DFT-r2SCAN predicts that the Nb_{W} defect (site 2 of 3) in monoclinic V₆W₅Mo [C2/m, No. 12] (on 1 of 10 sublattice sites) has a lattice constant a of 7.506 Å, a lattice constant b of 13.03 Å, a lattice constant c of 4.339 Å, a mean distance from the doped site to its 8 nearest neighbours of 2.688 Å and a change in volume per atom of 0.700 %.

r2SCAN+D3(BJ) predicts that a (10-10)-oriented rhombohedral MgY₃N surface [R-3c, No. 167] (film thickness 5.9 Å) has a work function of 2.95 eV.

PET-OMat-S (machine-learned potential) gives rhombohedral CaHgI₂ [R-3m, No. 166] an elastic constant C44 of 0.62 GPa, a Poisson's ratio (Hill average) of 0.260, a longitudinal speed of sound in a polycrystal of 1.339 km/s, a transverse speed of sound in a polycrystal of 0.763 km/s and an elastic Debye temperature of 69.17 K.

M05-2X gives As substituting for N (4-fold site) in Ca2VN3 [Cmc21] (1 in 18) a theoretical widest gap near the Fermi level of 5.480 eV and a theoretical gap between filled and empty levels of 5.480 eV.

DFT-HSE06 gives a (100)-oriented tetragonal FrCdP surface [P4/nmm, No. 129] (film thickness 9.0 Å) a theoretical band gap of 0.79 eV.

DFT-r2SCAN gives a (11-20)-oriented rhombohedral MgHg₂Zn₂Te₅ surface [R3m, No. 160] (film thickness 8.9 Å) an ionization potential of 5.45 eV.

r2SCAN+SOC gives the Sb_{S} defect (site 2 of 3) in orthorhombic Ta₃MoS₆Se₂ [Imm2, No. 44] (on 1 of 12 sublattice sites) a density of states within about 0.4 eV of the Fermi level of 0.492 states/eV per atom.

DFT-PBEsol predicts that monoclinic Na₅HCl₃F [Cm, No. 8] (remark: doubtful) has a hole mass (harmonic mean over directions) of 3.647 m_e.

DFT (LDA) predicts that a (100)-oriented orthorhombic CaNi₂P₄ surface [Fddd, No. 70] (film thickness 5.1 Å) has a density of states within about 0.2 eV of the Fermi level of 0.531 states/eV per atom.

PET-MAD-S 1.6 (machine-learned potential) gives the v_{S}⁰ defect (5-fold site) in tetragonal Sr₄GeS₅ [I4, No. 79] (40-atom simulation cell, with respect to the elemental phases) a formation energy of 3.98 eV.

vdW-DF gives the Tl_{Sn} defect in a sheet of SnPS₃ (Tl doping level: 25%) (remark: doubtful) an ionization potential of 5.60 eV.

DFT-r2SCAN predicts that monoclinic Sc₄SbTe₃ [C2/m, No. 12] has a lattice constant a of 8.352 Å, a lattice constant b of 11.79 Å and a lattice constant c of 4.157 Å.

r2SCAN+D3(BJ) gives monoclinic Zr₂TaSe₆ [C2/m, No. 12] a lattice constant a of 16.53 Å, a lattice constant b of 3.670 Å, a lattice constant c of 7.642 Å, a density of 6.243 g/cm³, a mean distance to the nearest neighbour of 2.632 Å and a β of the conventional cell of 106.1 °.

r2SCAN+SOC predicts that the In_{Zn} defect (site 1 of 2) in tetragonal Au₈AgZn₅ [I-4, No. 82] (on 1 of 10 sublattice sites) (remark: doubtful) has a substitution energy of 0.25 eV.

TM gives the Zr_{Sc} defect in orthorhombic MgScCrS₄ [Imma, No. 74] (on 1 of 4 sublattice sites) (remark: doubtful: it includes the strain energy of another functional's geometry) a substitution energy of 1.20 eV.

DFT-PBEsol predicts that the Hf_{Sc} defect in hexagonal ScCu₃Ga₂ [P6₃/mmc, No. 194] (on 1 of 6 sublattice sites) has a density of states within about 0.4 eV of the Fermi level of 0.366 states/eV per atom.